Task: estimate the r²SCAN+rVV10 result for the reaction Ga-O + H2O → Ga-OH + H-O of one molecule with one Ga-O bond in non-crystalline InGaZnO4 (TS, representative 1.84 Å bond, attacked Ga with 4 O neighbours, leaving O with 2 Ga + 1 Zn neighbours at 115° and 122° to the bond) (remark: a learned potential made the glass; other bonds change too; the attacked bond doesn't fully break; a higher saddle may lie on the way).
Answer: attacked-Ga Bader charge 1.92 e, Bader charge q(O) of the leaving atom -1.30 e, Bader charge of the oxygen from the molecule -1.30 e and QTAIM charge of the transferred H atom 0.61 e

Q: What does r²SCAN+rVV10 give for the reaction Ga-O + HCl → Ga-Cl + H-O of one molecule with one Ga-O bond in non-crystalline Ga2O3 (at one 1.79 Å bond picked for a low transition state and for a low product, with the attacked Ga bonded to 4 O, and the leaving O to 2 Ga at an angle of 103° to the bond, in the product) (remark: a learned potential made the glass; other bonds change too; the molecule falls apart with no barrier; the attacked bond doesn't fully break)?
A: The attacked-Ga Bader charge is 1.95 e, the Bader charge q(O) of the leaving atom is -1.28 e, the Bader charge of the chlorine from the molecule is -0.67 e and the QTAIM charge of the transferred H atom is 0.64 e.